Compound, System, Functional, Remark, Result
Si(100)-(2×1) with Br-saturated dimers (1 Br on each dimer Si), "one impact of a neutral 25 eV Xe atom, along the normal, straight-in line passing 0.93 Å from Br (z = +2.1 Å) and 0.70 Å from Si (z = 0), z from the top, slab at 0 K, depth convention positive below the host's highest atom", r²SCAN molecular dynamics, "one trajectory, not a mean", projectile depth at 65 fs -3.07 Å; projectile depth at 85.4 fs -2.63 Å; projectile depth at 139.3 fs -1.64 Å; projectile depth at 223.3 fs -1.05 Å; projectile depth at 301.3 fs -2.05 Å; projectile depth at 367.3 fs -3.29 Å
reconstructed F-terminated a-Al₂O₃ surface, "one impact of a neutral 50 eV Ar atom, incidence ⊥ surface, Al 0.41 Å off the incident axis at depth 1.6 Å, O 1.94 Å off it at depth 0.8 Å, slab T = 0 K, depth from the top host atom (+ below, − above)", r²SCAN molecular dynamics, "one trajectory, not a mean; a learned potential made the glass", projectile depth at 32.6 fs 0.84 Å; projectile depth at 50.4 fs 1.01 Å; projectile depth at 151 fs 0.74 Å; projectile depth at 210 fs -0.89 Å; projectile depth at 261.6 fs -2.48 Å; projectile depth at 314.4 fs -4.10 Å
bare m-HfO₂(1̄11) surface, "one impact of a neutral 25 eV Ne atom, incidence ⊥ surface, O 0.80 Å off the incident axis at depth 1.2 Å, Hf 1.59 Å off it at depth 1.2 Å, slab T = 0 K, depth from the top host atom (+ below, − above)", r²SCAN molecular dynamics, "one trajectory, not a mean", projectile depth at 27.1 fs 0.72 Å; projectile depth at 35.6 fs 0.98 Å; projectile depth at 68 fs 1.63 Å; projectile depth at 100.6 fs 1.76 Å; projectile depth at 127.2 fs 2.11 Å; projectile depth at 211.2 fs 1.74 Å
β-Si3N4(0001) with 6.0 NH2 and 6.0 NH per nm², "one impact of a neutral 25 eV Ar atom, incident along the normal, aimed at a point 0.1 Å from the highest Si atom, on a line that passes 0.52 Å from H 0.9 Å above the top and 0.98 Å from N at the top, slab at 0 K, depths below the host's highest atom, negative above it", r²SCAN molecular dynamics, "one trajectory, not a mean", projectile depth at 44.5 fs -0.09 Å; projectile depth at 46.9 fs 0.00 Å; projectile depth at 87.7 fs -0.65 Å; projectile depth at 118.4 fs -1.85 Å; projectile depth at 133.1 fs -2.44 Å; projectile depth at 163.2 fs -3.65 Å
F/W(110) with 14.2 F per nm² added to the bare surface, "one impact of a neutral 25 eV Ar atom, θ = 0°, aim point 0.1 Å from the topmost W atom, impact parameters 1.27 Å to F at 1.6 Å above the top and 1.48 Å to F at 1.6 Å above the top, T = 0 K, depth positive below the host's topmost atom and negative above", r²SCAN molecular dynamics, "one trajectory, not a mean", projectile depth at 1.2 fs -4.55 Å; projectile depth at 7.1 fs -3.90 Å; projectile depth at 13 fs -3.26 Å; projectile depth at 20.4 fs -2.55 Å; projectile depth at 31.1 fs -1.88 Å; projectile depth at 35.6 fs -1.76 Å
amorphous SiO₂ with 4.1 Si-CH₃ per nm², "one impact of a neutral 25 eV Kr atom, impinging along the normal, lateral distances 0.98 Å to H raised 1.2 Å above the top and 1.54 Å to H raised 1.4 Å above the top, 0 K slab, depths referenced to the host's top atom (positive below, negative above)", r²SCAN molecular dynamics, "one trajectory, not a mean; a learned potential made the glass", projectile depth at 50.8 fs -0.87 Å; projectile depth at 64.5 fs -0.25 Å; projectile depth at 174.6 fs 2.62 Å; projectile depth at 349.4 fs 3.03 Å; projectile depth at 489.4 fs 0.47 Å; projectile depth at 668.7 fs -2.82 Å